Calculated properties

With DFT-PBEsol, we obtain for a (11-20)-oriented film of AsSbY2 (film thickness ~8 Å, plane indexed on the ordered lattice, La replacing the outermost Y atoms) (remark: doubtful) a work function Φ of 3.06 eV.

With DFT (r2SCAN), we obtain for CN2NbTi2 [I4mm] a calculated E_g of 0.00 eV.

With r2SCAN+D3(BJ), we obtain for Hf(Sb) in rhombohedral antimony [R-3m] (sublattice concentration 1/54) a substitutional energy of 0.76 eV.

Calculations on InN6Sc4Y [Pm] with DFT-PBEsol yield a calculated maximum bandgap in the neighbourhood of the Fermi energy of 0.463 eV and a calculated E_LUMO − E_HOMO of 0.463 eV.